With MACE-MPA-0 (machine-learned potential), we obtain for Hf$_5$GaSn$_3$ in P6$_3$/mcm, No. 193 (-1% uniaxial strain along [1-100]) an energy relative to the unstrained structure of 1.324 meV atom⁻¹ and a σ$_{uniaxial}$ (tensile > 0) of -2.055 GPa.
With PW91, we obtain for PbZrO3 in P4mm (-2% biaxial strain in the (001) plane) a hole effective mass m$_h$* harmonically averaged over directions of 0.542 m0.
With DFT (PBE), we obtain for FePtNi6 in Pmm2 (-1% biaxial strain in the (001) plane) a lattice parameter a of 4.098 angstrom, a b lattice parameter of 5.066 angstrom, a lattice constant c of 4.454 angstrom, a ρ$_{calc}$ of 10.83 g/cm³, an average nearest-neighbour interatomic distance of 2.497 angstrom and a shortest center-to-vertex distance in the Pt coordination polyhedron of 2.533 angstrom.
With DFT (PBEsol), we obtain for Ca4SeTe3 in P-4m2 a lowest Γ-point phonon frequency excluding acoustic modes (imaginary reported as negative) of 24.07 cm-1, an orientationally averaged electronic relative permittivity ε$_r$,∞ of 5.487, a directionally averaged long-wavelength refractive index of 2.342 and a birefringence (n$_e$ − n$_o$) of -0.045.
With PET-OMat-S+D3(BJ) (machine-learned potential), we obtain for lutetium orthotantalate in R-3m, No. 166 a lowest Γ-point phonon frequency excluding acoustic modes (imaginary reported as negative) of 38.83 cm-1.
Calculations on TiTaW2 in P4/mmm with SevenNet-0 (machine-learned potential) yield a bulk elastic modulus of 210 GPa.
With optB88-vdW, we obtain for Al$_2$SeS in R3m, No. 160 a lowest Γ-point phonon frequency excluding acoustic modes (imaginary reported as negative) of 73.38 cm-1.
Calculations on CdZn5S5Se in P3m1 (+1.6% biaxial strain in the (10-10) plane) with WC yield a calculated energy band gap of 0.87 eV.